Q: What does r2SCAN+rVV10 give for C32H36Al2Cl2CrN2S2 in P-1?
A: The local magnetic moment on Cr is 3.16 μ_B.

Q: What does r2SCAN meta-GGA give for La4RhO7 in C2/m?
A: The local magnetic moment on Rh is 0.60 μ_B.

Q: What does r2SCAN meta-GGA give for Eu2PdH4 in Pnma?
A: The local magnetic moment on Pd is -0.06 μ_B.

Task: estimate the r2SCAN meta-GGA result for BaCaMg in Imma.
Answer: local magnetic moment on Ca 0.04 μ_B and local magnetic moment on Mg -0.07 μ_B

Task: estimate the r2SCAN+U result for LaNiO3 in Pnma.
Answer: local magnetic moment on Ni 1.19 μ_B

Task: estimate the r2SCAN meta-GGA result for PuNiIr in Imma.
Answer: local magnetic moment on Pu 4.85 μ_B, local magnetic moment on Ni -0.27 μ_B and local magnetic moment on Ir -0.24 μ_B

Task: estimate the r2SCAN meta-GGA result for YV2Fe10 in Immm.
Answer: local magnetic moment on Y -0.33 μ_B and local magnetic moment on V -1.93 μ_B

Task: estimate the r2SCAN meta-GGA result for GdPt2Si in Pnma.
Answer: local magnetic moment on Gd 7.05 μ_B

Q: What does r2SCAN+rVV10 give for C20H18F4N2NiO6 in P-1?
A: The local magnetic moment on N is 0.04 μ_B and the local magnetic moment on Ni is 1.66 μ_B.

Task: estimate the r2SCAN meta-GGA result for TiMn3Ga2C2 in P3m1.
Answer: local magnetic moment on Ti 0.15 μ_B

Q: What does r2SCAN meta-GGA give for CrNi7As2Te2 in I4/mmm?
A: The local magnetic moment on Cr is 2.59 μ_B.

Q: What does r2SCAN meta-GGA give for Co5Ni in Cm?
A: The local magnetic moment on Ni is 0.81 μ_B.

Q: What does r2SCAN+U give for KBaMnO4 in Pnma?
A: The local magnetic moment on Mn is 1.53 μ_B.

Task: estimate the r2SCAN meta-GGA result for LiMnSc4S8 in Cm.
Answer: local magnetic moment on Mn 3.70 μ_B

Task: estimate the r2SCAN meta-GGA result for Na3MnSc2S6 in C2/m.
Answer: local magnetic moment on Mn 3.74 μ_B

Q: What does r2SCAN meta-GGA give for ordered FrCd0.5Zn1.5F6 in R-3m?
A: The local magnetic moment on Cd is 0.07 μ_B and the local magnetic moment on Zn is 0.21 μ_B.